Computed values

We ran r²SCAN+rVV10 on a slab model of the tetragonal ZrO₂ (101) surface (P42/nmc, free-standing, 5 cation layers) (indices based on a 3.6 × 3.6 × 5.2 Å unit cell, F substituted for 2 O per 45 Å² on each face, 2 F per O removed) (remark: not checked against measurements) and found that its average cation Bader charge in cation layer 1 from the surface (averaged over both surfaces) is 2.70 e, its average cation Bader charge in cation layer 2 from the surface (averaged over both surfaces) is 2.68 e and its average cation Bader charge in cation layer 3 from the surface (averaged over both surfaces) is 2.68 e.
We ran r2SCAN on an O atom (bonded to 1 In and 2 Ga; 3.77 Å from the defect) at interstitial H (charge +1; as a hydroxyl; nearest metals Zn at 2.4 Å, In at 2.5 Å, Zn at 2.6 Å, Ga at 3.3 Å and Ga at 3.7 Å) in low-density a-InGaZnO₄ model with ρ = 4.75 g·cm⁻³ (remark: such values missed their lab check; a learned potential made the glass) and found that its ¹⁷O quadrupolar coupling constant C_Q is 5.89 MHz and its electric field gradient asymmetry parameter is 0.46.